GaB7N8 in P3m1 by PBEsol+D3(BJ) (remark: doubtful: it includes the strain energy of another functional's geometry) => energy of mixing from GaN and BN in the P63mc structure 202.6 meV/atom